monoclinic CoCeNa2F8 (P2/m) was studied in HSE06 hybrid DFT, where its calculated band gap equals 1.81 eV.

Ca2Ag5Al5 (Amm2) was studied in r2SCAN meta-GGA, where its unscreened intraband plasma energy equals 3.36 eV, its minimum unscreened plasma energy over polarizations equals 3.23 eV, its lowest plasmon energy equals 11.26 eV, its plasmonic figure of merit −ε′/ε″ at 633 nm equals 0.11, its α_s (opaque sample) equals 39 % and its daylight transmission at 10 nm thickness equals 19 %.

monoclinic ScAgSrTe3 (P2_1/m) was studied in r2SCAN+rVV10, where its elastic modulus c46 equals -0.9 GPa.

monoclinic RhI3 (C2/m) was studied in r2SCAN+rVV10, where its enthalpy of formation equals -0.35 eV/atom. As measured, it has a formation enthalpy of -40 kcal/mol (298 K).